Calculated properties

r²SCAN run on Ga3PAs2 (010) in Imm2, 11.8 Å thick layer finished: electron affinity = 4.00 eV
revTPSS run on BiSbSeTe2, sheet (remark: doubtful) finished: electron affinity = 4.81 eV